Simulation summary

formula & space group & system & method & remark & result & observed \\
\hline
florenskyite (FeTiP) & - & - & DFT-r2SCAN & - & formation energy from the elements -1.0 eV per atom & - \\
Cs2AuTi9N12 & P-1 & - & DFT-r2SCAN & - & magnetic moment 0.0 μB/atom & - \\
(010) ordered OsGa0.5Al1.5 surface & Amm2, No. 38 & - & DFT-r2SCAN & - & surface energy 2.0 J m⁻² & - \\
lutetium tantalum nitride Lu5Ta2N5 & I4/mmm, No. 139 & dilute O solute & DFT-r2SCAN & - & ΔH_sol(O on N site) -6.78 eV; solution energy of O on the N site at saturation 0.00 eV; ΔV per O-for-N substitution -2.0 Å3 & - \\
AsPSe3 & P21/c, No. 14 & - & r²SCAN+D4 & - & formation energy from the elements -0.1 eV per atom & - \\
Bi4Si3Se12 & I-43d, No. 220 & - & DFT-HSE06 & - & computed smallest direct gap 1.91 eV; computed band gap including spin-orbit coupling 1.25 eV & - \\
thorium iron germanide ThFeGe2 & P21/m, No. 11 & - & DFT-r2SCAN & - & crystal density 9.34 g/cm3; decomposition energy ΔEd (compound minus competing phases) 24 meV per atom; E_coh 5.08 eV per atom; DOS at the Fermi level 0.46 per eV per atom & - \\
K7NaSn8O12 & R32 & - & DFT-HSE06 & - & magnetic moment 0.0 μB/atom & - \\
CuMgO4H4 & P-1, No. 2 & - & r²SCAN+U+rVV10 & - & maximum on-site magnetic moment 0.73 μB; μ0M 0.00 T; min(E_non-FM) − EFM -2 meV per magnetic atom & - \\
iron tungsten nitride FeWN2 & P63mc, No. 186 & - & DFT-r2SCAN & - & shear elastic modulus 109 GPa; E 289 GPa & - \\
Na2MoO4 (sodium molybdate) & P-1, No. 2 & - & DFT-r2SCAN & - & formation energy from the elements -2.2 eV per atom & Na2MoO4 (Fd-3m): formation enthalpy -1466 kJ/mol (298 K) \\
Sn2(AsO4)(PO4)(OH)2·2H2O & P1 & - & DFT-r2SCAN & - & mean atomic volume 11 Å³/atom & - \\
tantalum niobium oxide TaNb2O3 & P4/mmm, No. 123 & - & DFT-r2SCAN & - & computed band-gap energy 0.0 eV & - \\
FeIrSn & F-43m & - & DFT-r2SCAN & - & magnetic moment 1.0 μB/atom & - \\
strontium calcium zirconium oxide SrCaZr2O6 & R-3, No. 148 & - & DFT-r2SCAN & - & crystal density 4.71 g/cm3; decomposition energy ΔEd (compound minus competing phases) 45 meV per atom; E_coh 6.78 eV per atom & - \\
AlV2O6F·2H2O & C2/m & (100) surface & r²SCAN+rVV10 & - & surface energy 0.6 J m⁻² & - \\
V7CH3Se14 & P3, No. 143 & - & r²SCAN+rVV10 & the magnetic order is undecided & maximum on-site magnetic moment 1.43 μB; μ0M 0.19 T; spin polarization ratio at the Fermi energy (absolute value) 64 %; min(E_non-FM) − EFM 1 meV per magnetic atom & - \\
PbTlSbO6 & P312, No. 149 & - & DFT-r2SCAN & - & magnetic moment 0.0 μB/atom & - \\
Sc2S3 & R-3m & - & r²SCAN+D4 & - & shear elastic modulus 22 GPa; E 56 GPa & - \\
magnesium titanium selenide Mg6TiSe8 & Fm-3m, No. 225 & - & r²SCAN+rVV10 & - & crystal density 4.30 g/cm3; decomposition energy ΔEd (compound minus competing phases) 28 meV per atom; E_coh 3.91 eV per atom & - \\
barium zinc oxide Ba2ZnO3 & Imm2, No. 44 & (010) surface & DFT-r2SCAN & - & surface energy 0.5 J m⁻² & - \\
barium chromium oxide Ba5Cr2O7 & Immm, No. 71 & - & DFT-r2SCAN & - & crystal density 5.99 g/cm3; decomposition energy ΔEd (compound minus competing phases) 5 meV per atom; E_coh 5.23 eV per atom & - \\
scheelite-type CaMoO4 & I41/a & - & DFT-r2SCAN & - & magnetic moment 0.0 μB/atom & - \\
Sc4CsGeN3 & Cmcm, No. 63 & - & DFT-r2SCAN & - & mean atomic volume 18 Å³/atom & - \\